DFT results

Formula, Symmetry, Theory, Remark, "E_mix (ref. Ca2Si2As3Br3 and Ca2Si2P3Br3, both Cm) [meV atom⁻¹]"
monoclinic Ca2Si2AsP2Br3, Cm, TPSS, doubtful: it includes the strain energy of another functional's geometry, 1.293
monoclinic Ca2Si2As2PBr3, Cm, DFT-PBEsol, doubtful: the cell and its end members may not have kept one structure, 0.571